Simulation summary

formula; case; functional; remark; harmonic vibrational frequency [1/cm]
hydroxylated α-cristobalite SiO2(101) (single silanols, 4.9 OH/nm²); "band of the torsion of OH bonded to Si (mixed with the C-C stretch of CH3 bonded to C; one mode per cell) at the reacting site after the step O-HfCl3* + tBuOH → O-HfCl2(OtBu)* + HCl (earlier: HfCl4 binds at O-H and loses Cl as HCl), 1.6 nm² cell"; r2SCAN+rVV10; "such values missed their lab check in r2SCAN+rVV10; the product may have lower forms"; 810